Calculated properties

formula, space group, theory, volume [Å³ per atom]
Mg₅SnS₄Te₂, #156, DFT-PBEsol, 27.5